First-principles data

Compound & Space group & System & Theory & Remark & Result \\
\hline
hexagonal gallium(III) nitride & - & N vacancy adjacent to a Ca substitutional on Ga (V_N–Ca_Ga), charge +1, spin 1/2, about Cs symmetry, nucleus: N with 4 Ga at 1.90 to 1.97 Å, 1.9 Å from the atom with the most spin, mean of 2 alike & HSE06 & - & isotropic hyperfine parameter A_iso of ¹⁴N 6.81 MHz; ¹⁴N dipolar HFCC A_dip (A∥ = A_iso + 2A_dip) 1.71 MHz; e²Qq/h (¹⁴N) 0.77 MHz; quadrupolar asymmetry parameter ηQ 0.44; Voronoi spin population of the atom 0.033 electrons; s-orbital spin population in the atom's PAW sphere 0.003 electrons \\
h-boron nitride & - & N-on-B antisite defect adjacent to a N-on-B antisite defect (N_B–N_B), at the measured lattice, charge -1, spin 1/2, about C1 symmetry, nucleus: N with 3 N at 1.40 to 1.46 Å, part of the defect, 2.74 Å from the atom with the most spin & HSE06 & a lower, rearranged state exists & isotropic hyperfine parameter A_iso of ¹⁴N 9.33 MHz; ¹⁴N dipolar HFCC A_dip (A∥ = A_iso + 2A_dip) 0.41 MHz; e²Qq/h (¹⁴N) -8.11 MHz; quadrupolar asymmetry parameter ηQ 0.25; Voronoi spin population of the atom 0.007 electrons; s-orbital spin population in the atom's PAW sphere 0.002 electrons \\
wurtzite AlN & P63mc & S on N's site next to Zn on Al's site, charge +1, spin 1/2, about Cs symmetry, nucleus: N with 4 Al at 1.89 to 1.90 Å, 2.91 Å from the atom with the most spin, mean of 2 alike & DD-PBE0 on HSE06 geometries & - & isotropic hyperfine parameter A_iso of ¹⁴N 2.66 MHz; ¹⁴N dipolar HFCC A_dip (A∥ = A_iso + 2A_dip) 2.97 MHz; e²Qq/h (¹⁴N) 0.34 MHz; Voronoi spin population of the atom 0.053 electrons \\